Simulation summary

SCAN predicts that a freestanding sheet of SnS2 has an electron affinity of 5.19 eV.
HSE06@PBE gives a freestanding sheet of Hg6TeS3Se2 (both in-plane lattice constants changed by +0.8%) (remark: doubtful) an electron affinity of 4.73 eV.
TPSS gives a sheet of Sb2S3 (-0.8% uniaxial strain along a shortest lattice vector) an electron affinity of 4.00 eV.
LAK gives a freestanding sheet of B2NSb an electron affinity of 4.24 eV.
HSE12s gives a freestanding sheet of Sn2SeTe (both in-plane lattice constants changed by +1%) an electron affinity of 3.32 eV.